First-principles data

Crystal; System; Theory; Remark; Result
amorphous indium gallium oxide with an atomic In:Ga ratio of 3:1; O atom (bonded to 3 In at 2.03 to 2.07 Å), defect-free, melt-quenched sample 2; r2SCAN with semicore states; "such values missed their lab check; a learned potential made the glass"; oxygen-17 quadrupolar coupling C_Q 5.40 MHz
low-density amorphous InGaZnO4 (4.75 g/cm³); "O atom (bonded to 2 Ga and 1 Zn; 2.22 Å from the defect) at interstitial H (charge -1; as a hydroxyl; nearest metals In at 2.7 Å, In at 2.8 Å, In at 2.8 Å, Ga at 2.8 Å and Ga at 2.9 Å)"; r2SCAN meta-GGA; "such values missed their lab check; a learned potential made the glass; it may ionize in a larger cell; metals trap two of the electrons, and in HSE06 such forms are almost never as stable as charge +1; includes a lasting rearrangement of the glass"; "oxygen-17 quadrupolar coupling C_Q 5.07 MHz; asymmetry ηQ of the quadrupole coupling tensor 0.34"
amorphous Ga2O3; "O atom (bonded to 3 Ga; 3.08 Å from the defect) at an O vacancy holding one H (charge +1; as H on metal; the missing O was bonded to 3 Ga; nearest metals Ga at 1.7 Å, Ga at 2.5 Å, Ga at 2.6 Å, Ga at 3.6 Å and Ga at 3.6 Å)"; HSE06 on r2SCAN geometries; "such values missed their lab check; a learned potential made the glass; includes a lasting rearrangement of the glass"; oxygen-17 quadrupolar coupling C_Q 3.57 MHz
a-In–Ga–Zn–O with cation ratio In:Ga:Zn = 2:2:1; "O atom (bonded to 2 In and 1 Ga; to 3 In and 1 Ga without the defect; 3.66 Å from the defect) at interstitial H (charge +1; as a hydroxyl; nearest metals In at 2.3 Å, Ga at 2.6 Å, In at 2.6 Å, In at 2.7 Å and Ga at 2.9 Å)"; HSE06 on r2SCAN geometries; "such values missed their lab check; a learned potential made the glass"; oxygen-17 quadrupolar coupling C_Q 3.94 MHz
amorphous In-Zn oxide (In:Zn = 1:3); O atom (bonded to 4 Zn at 1.90 to 2.05 Å), defect-free, quenched sample 1; HSE06 on r2SCAN geometries; "such values missed their lab check; a learned potential made the glass"; oxygen-17 quadrupolar coupling C_Q -1.03 MHz
a-In–Ga–Zn–O with cation ratio In:Ga:Zn = 4:2:3; "O atom (bonded to 2 Ga and 1 Zn; 2.48 Å from the defect) at an O vacancy (charge +2; the missing O was bonded to 2 In and 1 Ga; nearest metals In at 2.3 Å, In at 2.3 Å, Ga at 2.4 Å, Zn at 2.6 Å and Zn at 3.4 Å)"; HSE06 on r2SCAN geometries; "such values missed their lab check; a learned potential made the glass"; oxygen-17 quadrupolar coupling C_Q 4.32 MHz
amorphous In-Ga-Zn oxide (In:Ga:Zn = 1:1:2); "O atom (bonded to 2 In and 1 Ga; 3.24 Å from the defect) at an O vacancy holding two H (charge 0; as two H on metals; the missing O was bonded to 1 In, 1 Ga and 2 Zn; nearest metals In at 1.9 Å, Zn at 2.4 Å, Zn at 2.4 Å, Ga at 2.7 Å and Zn at 3.4 Å)"; HSE06 on r2SCAN geometries; "such values missed their lab check; a learned potential made the glass; includes a lasting rearrangement of the glass"; oxygen-17 quadrupolar coupling C_Q -3.97 MHz
amorphous indium gallium oxide with an atomic In:Ga ratio of 2:1; "O atom (bonded to 2 In and 1 Ga; 3.58 Å from the defect) at an O vacancy holding one H (charge +1; as H on metal; the missing O was bonded to 1 In and 2 Ga; nearest metals Ga at 2.1 Å, Ga at 2.5 Å, In at 3.1 Å, Ga at 3.2 Å and Ga at 3.6 Å)"; HSE06 on r2SCAN geometries; "such values missed their lab check; a learned potential made the glass"; oxygen-17 quadrupolar coupling C_Q 4.30 MHz
amorphous In-Zn oxide (In:Zn = 1:2); O atom (bonded to 2 In and 1 Zn at 2.04 to 2.09 Å), defect-free, quenched sample 1; HSE06 on r2SCAN geometries; "such values missed their lab check; a learned potential made the glass"; oxygen-17 quadrupolar coupling C_Q 4.85 MHz
a-In–Ga–Zn–O with cation ratio In:Ga:Zn = 1:1:4; "O atom (neighbours Ga at 1.92 Å (which has 4 O), Ga at 1.98 Å (4 O), Zn at 2.06 Å (4 O), Zn at 2.09 Å (4 O); 1.46 Å from the defect) at an O vacancy (charge +2; the missing O was bonded to 1 In, 1 Ga and 2 Zn; nearest metals Zn at 1.7 Å, Zn at 2.1 Å, Ga at 2.3 Å, In at 2.7 Å and Zn at 3.1 Å)"; r2SCAN meta-GGA; "such values missed their lab check; a learned potential made the glass"; "oxygen-17 quadrupolar coupling C_Q 2.14 MHz; asymmetry ηQ of the quadrupole coupling tensor 0.70"
amorphous indium gallium oxide with an atomic In:Ga ratio of 1:2; "O atom (bonded to 1 In and 3 Ga; 3.95 Å from the defect) at interstitial H (charge -1; as a hydroxyl; nearest metals Ga at 2.5 Å, In at 2.6 Å, Ga at 2.7 Å, In at 2.7 Å and In at 3.5 Å)"; r2SCAN meta-GGA; "such values missed their lab check; a learned potential made the glass; metals trap two of the electrons, and in HSE06 such forms are almost never as stable as charge +1; includes a lasting rearrangement of the glass; the sign means little, as η is near 1"; "oxygen-17 quadrupolar coupling C_Q 1.60 MHz; asymmetry ηQ of the quadrupole coupling tensor 0.91"
amorphous indium zinc oxide with an atomic In:Zn ratio of 5:1; "O atom (bonded to 4 In; 3.46 Å from the defect) at interstitial H (charge -1; as H on metal; nearest metals In at 1.9 Å, In at 1.9 Å, In at 2.1 Å, In at 3.0 Å and In at 3.2 Å)"; HSE06 on r2SCAN geometries; "such values missed their lab check; a learned potential made the glass; usually not the lowest form at this charge"; oxygen-17 quadrupolar coupling C_Q -3.22 MHz
amorphous Ga-Zn oxide (Ga:Zn = 1:1); O atom (bonded to 1 Ga and 2 Zn at 1.81 to 1.95 Å), defect-free, quenched sample 1; LAK on r2SCAN geometries; "such values missed their lab check; a learned potential made the glass; the sign means little, as η is near 1"; oxygen-17 quadrupolar coupling C_Q -4.39 MHz
a-In–Ga–Zn–O with cation ratio In:Ga:Zn = 1:3:6; O atom (bonded to 2 Ga and 1 Zn at 1.79 to 2.08 Å), defect-free, melt-quenched sample 2; HSE06 on r2SCAN geometries; "such values missed their lab check; a learned potential made the glass"; oxygen-17 quadrupolar coupling C_Q 5.34 MHz
amorphous In2O3 (a-In2O3); "O atom (of a hydroxyl; neighbours In at 2.17 Å (which has 6 O), In at 2.35 Å (6 O); H at 0.995 Å; 0.99 Å from the defect) at interstitial H (charge +1; as a hydroxyl; nearest metals In at 2.4 Å, In at 2.4 Å, In at 2.8 Å, In at 2.9 Å and In at 3.3 Å)"; r2SCAN meta-GGA; "such values missed their lab check; a learned potential made the glass"; "oxygen-17 quadrupolar coupling C_Q -4.13 MHz; asymmetry ηQ of the quadrupole coupling tensor 0.43"
a-In–Ga–Zn–O with cation ratio In:Ga:Zn = 1:4:1; "O atom (bonded to 1 In and 2 Ga; 3.64 Å from the defect) at interstitial H (charge +1; as a hydroxyl; nearest metals Ga at 2.4 Å, Ga at 2.6 Å, In at 2.6 Å, Ga at 2.8 Å and Ga at 2.9 Å)"; HSE06 on r2SCAN geometries; "such values missed their lab check; a learned potential made the glass; includes a lasting rearrangement of the glass"; oxygen-17 quadrupolar coupling C_Q 7.06 MHz
a-In–Ga–Zn–O with cation ratio In:Ga:Zn = 2:1:1; "O atom (bonded to 1 In and 2 Ga; 3.89 Å from the defect) at an O vacancy holding two H (charge +2; as one H on metal and a hydroxyl; the missing O was bonded to 3 In and 1 Zn; nearest metals Zn at 1.8 Å, In at 2.1 Å, In at 2.4 Å, In at 2.4 Å and Ga at 3.8 Å)"; r2SCAN meta-GGA; "such values missed their lab check; a learned potential made the glass"; "oxygen-17 quadrupolar coupling C_Q 5.76 MHz; asymmetry ηQ of the quadrupole coupling tensor 0.26"
a-In–Ga–Zn–O with cation ratio In:Ga:Zn = 1:3:2; "O atom (bonded to 1 In, 1 Ga and 1 Zn; 3.31 Å from the defect) at interstitial H (charge -1; as a hydroxyl; nearest metals Ga at 2.4 Å, Zn at 2.5 Å, Zn at 2.5 Å, Zn at 2.7 Å and Ga at 2.7 Å)"; LAK on r2SCAN geometries; "such values missed their lab check; a learned potential made the glass; metals trap two of the electrons, and in HSE06 such forms are almost never as stable as charge +1; includes a lasting rearrangement of the glass"; oxygen-17 quadrupolar coupling C_Q 4.47 MHz
a-In–Ga–Zn–O with cation ratio In:Ga:Zn = 3:1:2; "O atom (bonded to 1 In, 2 Ga and 1 Zn; 3.51 Å from the defect) at an O vacancy holding two H (charge +2; as one H on metal and a hydroxyl; the missing O was bonded to 2 In and 1 Ga; nearest metals In at 2.1 Å, In at 2.4 Å, Ga at 2.4 Å, Ga at 3.2 Å and Zn at 3.5 Å)"; LAK on r2SCAN geometries; "such values missed their lab check; a learned potential made the glass"; oxygen-17 quadrupolar coupling C_Q -2.26 MHz
amorphous In-Ga-Zn oxide (In:Ga:Zn = 5:1:3); O atom (bonded to 3 In and 1 Zn at 1.95 to 2.29 Å), defect-free, quenched sample 1; r2SCAN with semicore states; "such values missed their lab check; a learned potential made the glass"; oxygen-17 quadrupolar coupling C_Q -2.18 MHz
a-In–Ga–Zn–O with cation ratio In:Ga:Zn = 2:1:3; "O atom (bonded to 2 In and 2 Zn; 2.41 Å from the defect) at interstitial H (charge -1; as H on metal; nearest metals Zn at 1.6 Å, Zn at 1.9 Å, Zn at 2.1 Å, Zn at 2.3 Å and Zn at 3.0 Å)"; HSE06 on r2SCAN geometries; "such values missed their lab check; a learned potential made the glass; usually not the lowest form at this charge; the sign means little, as η is near 1"; oxygen-17 quadrupolar coupling C_Q -3.28 MHz
a-In–Ga–Zn–O with cation ratio In:Ga:Zn = 3:1:1; "O atom (bonded to 2 In, 1 Ga and 1 Zn; 3.90 Å from the defect) at interstitial H (charge -1; as a hydroxyl; nearest metals Zn at 2.5 Å, Ga at 2.5 Å, Zn at 2.5 Å, In at 2.6 Å and In at 2.8 Å)"; r2SCAN meta-GGA; "such values missed their lab check; a learned potential made the glass; it may ionize in a larger cell; metals trap two of the electrons, and in HSE06 such forms are almost never as stable as charge +1; includes a lasting rearrangement of the glass"; "oxygen-17 quadrupolar coupling C_Q -2.03 MHz; asymmetry ηQ of the quadrupole coupling tensor 0.27"
amorphous indium gallium oxide with an atomic In:Ga ratio of 1:1; O atom (bonded to 1 In and 2 Ga at 1.81 to 2.30 Å), defect-free, melt-quenched sample 2; r2SCAN meta-GGA; "such values missed their lab check; a learned potential made the glass"; "oxygen-17 quadrupolar coupling C_Q 6.22 MHz; asymmetry ηQ of the quadrupole coupling tensor 0.34"
amorphous Ga-Zn oxide (Ga:Zn = 1:2); O atom (bonded to 1 Ga and 3 Zn at 1.91 to 2.04 Å), defect-free, quenched sample 1; HSE06 on r2SCAN geometries; "such values missed their lab check; a learned potential made the glass"; oxygen-17 quadrupolar coupling C_Q 1.84 MHz
amorphous indium zinc oxide with an atomic In:Zn ratio of 1:5; "O atom (bonded to 1 In and 3 Zn; 2.39 Å from the defect) at an O vacancy (charge +2; the missing O was bonded to 4 Zn; nearest metals Zn at 1.9 Å, Zn at 2.3 Å, Zn at 2.3 Å, Zn at 2.6 Å and Zn at 3.1 Å)"; HSE06 on r2SCAN geometries; "such values missed their lab check; a learned potential made the glass"; oxygen-17 quadrupolar coupling C_Q 1.51 MHz
amorphous indium zinc oxide with an atomic In:Zn ratio of 2:1; "O atom (bonded to 3 In and 1 Zn; 3.53 Å from the defect) at interstitial H (charge +1; as a hydroxyl; nearest metals Zn at 2.3 Å, In at 2.6 Å, In at 2.6 Å, Zn at 2.6 Å and In at 2.9 Å)"; HSE06 on r2SCAN geometries; "such values missed their lab check; a learned potential made the glass"; oxygen-17 quadrupolar coupling C_Q 2.52 MHz